{"compound": "Hf3GeO8", "space_group": "Pmmm", "method": "r2SCAN", "remark": "doubtful: it includes the strain energy of another functional's geometry", "formation energy [eV atom⁻¹]": -3.12}
{"compound": "BaMn4O8", "space_group": "No. 87", "method": "PBE+U", "formation energy [eV atom⁻¹]": -2.13}
{"compound": "LaTaN2O", "space_group": "Fmmm", "method": "SCAN", "remark": "doubtful: it includes the strain energy of another functional's geometry", "formation energy [eV atom⁻¹]": -2.23}
{"compound": "MnFePtNi", "space_group": "No. 25", "method": "PET-OMat-S (machine-learned potential)", "formation energy [eV atom⁻¹]": -0.15}
{"compound": "ordered Mg0.4Zn0.6Se0.4Te0.6", "space_group": "No. 160", "method": "r2SCAN", "formation energy [eV atom⁻¹]": -0.87}
{"compound": "CaGe2", "space_group": "P63mc", "method": "LDA", "remark": "doubtful: it includes the strain energy of another functional's geometry", "formation energy [eV atom⁻¹]": -0.55}
{"compound": "Sc2AlBN4", "space_group": "No. 6", "method": "SCAN", "remark": "doubtful: it includes the strain energy of another functional's geometry", "formation energy [eV atom⁻¹]": -1.38}
{"compound": "ZrTaSi2", "space_group": "No. 47", "method": "PBEsol", "formation energy [eV atom⁻¹]": -0.43}
{"compound": "Eu5Ir3Pb2", "space_group": "No. 199", "method": "PBE+U", "formation energy [eV atom⁻¹]": -0.31}
{"compound": "ordered TaGa0.5Al0.5", "space_group": "No. 47", "method": "rSCAN", "remark": "doubtful: it includes the strain energy of another functional's geometry", "formation energy [eV atom⁻¹]": -0.22}
{"compound": "SnGe", "space_group": "P63mc", "method": "r2SCAN", "remark": "doubtful: it includes the strain energy of another functional's geometry", "formation energy [eV atom⁻¹]": 0.04}
{"compound": "WMoN2", "space_group": "Cc", "method": "MACE-MPA-0 (machine-learned potential)", "remark": "doubtful", "formation energy [eV atom⁻¹]": -0.30}